Computed values

- NaTlO2 (R-3m): r2SCAN meta-GGA ∂Eg/∂p 27.6 meV/GPa, calculated derivative of the band gap with respect to ln V -2.37 eV, calculated slope of the minimum direct gap vs. ln(V/V0) -2.88 eV, bulk modulus of elasticity 85.6 GPa
- NaCaMn3Si5O14(OH) (P-1): r2SCAN+U ∂Eg/∂p -1.6 meV/GPa, calculated derivative of the band gap with respect to ln V 0.17 eV, calculated slope of the minimum direct gap vs. ln(V/V0) 0.15 eV, d(log moment)/d(log volume) 0.05, bulk modulus of elasticity 104 GPa
- CuAsO4 (C2/m): r2SCAN+rVV10 ∂Eg/∂p -15.6 meV/GPa, calculated derivative of the band gap with respect to ln V 0.76 eV, calculated slope of the minimum direct gap vs. ln(V/V0) 0.80 eV, bulk modulus of elasticity 48.4 GPa
- SrMg5Sb4 (P-3m1): r2SCAN+rVV10 ∂Eg/∂p -7.1 meV/GPa, calculated derivative of the band gap with respect to ln V 0.32 eV, calculated slope of the minimum direct gap vs. ln(V/V0) -1.28 eV, bulk modulus of elasticity 44.9 GPa
- Ba2BiScO5 (Cmc21): r2SCAN meta-GGA ∂Eg/∂p -22.7 meV/GPa, calculated derivative of the band gap with respect to ln V 1.67 eV, calculated slope of the minimum direct gap vs. ln(V/V0) 1.25 eV, bulk modulus of elasticity 73.6 GPa
- ReTeS (F-43m): r2SCAN meta-GGA ∂Eg/∂p 24.5 meV/GPa, calculated derivative of the band gap with respect to ln V -1.97 eV, calculated slope of the minimum direct gap vs. ln(V/V0) -0.30 eV, bulk modulus of elasticity 80.3 GPa
- CdInPSe (R3m): r2SCAN+rVV10 ∂Eg/∂p 69.2 meV/GPa, calculated derivative of the band gap with respect to ln V -4.28 eV, calculated slope of the minimum direct gap vs. ln(V/V0) -4.28 eV, bulk modulus of elasticity 61.9 GPa
- C4H14Cl2N2O (C2/c): r2SCAN+rVV10 ∂Eg/∂p 146 meV/GPa, calculated derivative of the band gap with respect to ln V -3.27 eV, calculated slope of the minimum direct gap vs. ln(V/V0) -3.48 eV, bulk modulus of elasticity 22.3 GPa
- ThNF (R-3m): r2SCAN meta-GGA ∂Eg/∂p -0.8 meV/GPa, calculated derivative of the band gap with respect to ln V 0.11 eV, calculated slope of the minimum direct gap vs. ln(V/V0) 0.11 eV, bulk modulus of elasticity 146 GPa
- ZnV2O4 (I41/a): r2SCAN+U ∂Eg/∂p -7.5 meV/GPa, calculated derivative of the band gap with respect to ln V 1.41 eV, calculated slope of the minimum direct gap vs. ln(V/V0) 1.80 eV, d(log moment)/d(log volume) 0.25, bulk modulus of elasticity 188 GPa
- BaLaSb2Se6 (P21/c): r2SCAN+rVV10 ∂Eg/∂p -142 meV/GPa, calculated derivative of the band gap with respect to ln V 4.98 eV, calculated slope of the minimum direct gap vs. ln(V/V0) 5.80 eV, bulk modulus of elasticity 35.2 GPa
- K2Cd(SeO4)2·2H2O (P-1): r2SCAN meta-GGA ∂Eg/∂p 63.0 meV/GPa, calculated derivative of the band gap with respect to ln V -2.03 eV, calculated slope of the minimum direct gap vs. ln(V/V0) -2.55 eV, bulk modulus of elasticity 32.2 GPa